Simulation summary

* dissociative ionization of gaseous CF₃NF₂ into NF₂CF₂ + F⁺ + 2 e⁻ by electron impact, parent molecule: pentafluoromethylamine: ωB97M-V//ωB97X-D3(BJ) thermochemical threshold energy at 0 K 22.85 eV
* amorphous indium zinc oxide with an atomic In:Zn ratio of 1:3, Zn atom (neighbours O at 1.95, 1.98, 2.01 and 2.34 Å; nearest metal Zn at 2.79 Å; 2.11 Å from the defect) at an O vacancy (charge +1; the missing O was bonded to 1 In and 3 Zn; nearest metals In at 1.9 Å, Zn at 2.0 Å, Zn at 2.1 Å, Zn at 2.3 Å and Zn at 3.4 Å): LAK on r2SCAN geometries (remark: not checked against measurements; a learned potential made the glass; it may ionize in a larger cell; the isotropic part lacks core polarization; this form is never the stable one in HSE06) isotropic ⁶⁷Zn hyperfine coupling 33.2 MHz, principal ⁶⁷Zn hyperfine value (smallest in size) 30.7 MHz, principal ⁶⁷Zn hyperfine value (middle in size) 31.3 MHz, principal ⁶⁷Zn hyperfine value (largest in size) 37.7 MHz
* β-silicon nitride [P6₃/m], interstitial Fe atom (Feᵢ), net spin 3 μB at charge +1 and 2 μB at charge 0: r2SCAN meta-GGA (remark: such values missed their lab check) relaxation energy (charge +1, from the geometry of charge 0) 0.51 eV, Huang Rhys factor (charge +1, from the geometry of charge 0) 5.8, effective phonon energy (charge +1, along the +1/0 configuration coordinate) 73 meV, relaxation energy (charge 0, from the geometry of charge +1) 0.48 eV, Huang Rhys factor (charge 0, from the geometry of charge +1) 5.6, effective phonon energy (charge 0, along the +1/0 configuration coordinate) 69 meV
* reaction cyclo[C(CHCH3)CHCHCHCH]* → cyclo[C(CH)CHCHCHCH]* + CH3* on Ni-terminated δ-Ni2Si(100) (axes b < a < c): harmonic transition-state theory on rev-vdW-DF2 (remark: this method missed its lab check on barriers) log10 of the forward rate constant in s⁻¹ (200 °C) -2.9, log10 of the forward rate constant in s⁻¹ (300 °C) -0.1, log10 of the forward rate constant in s⁻¹ (400 °C) 1.9, log10 of the backward rate constant in s⁻¹ (300 °C, per site at unit coverages) 6.1, log10 of the reaction probability per collision from the gas (300 °C) 0.0